Computed values

low-density non-crystalline InGaZnO4 (mass density 4.75 g/cm³), O atom (bonded to 3 In and 1 Ga; 3.16 Å from the defect) at interstitial H (charge -1; as a hydroxyl; nearest metals In at 2.5 Å, Zn at 2.6 Å, In at 2.8 Å, Zn at 2.8 Å and Zn at 2.8 Å) by HSE06 on r2SCAN geometries (remark: such values missed their lab check; a learned potential made the glass; metals trap two of the electrons, and in HSE06 such forms are almost never as stable as charge +1; includes a lasting rearrangement of the glass) => ¹⁷O quadrupolar coupling constant C_Q 3.53 MHz